DFT results

Sc2Nb3Ge3 (space group Amm2, orthorhombic); r²SCAN; cell volume per atom: 18.0 Å^3/atom
Ba6Pd2Ag (space group P-31m, trigonal); r²SCAN; cell volume per atom: 47.1 Å^3/atom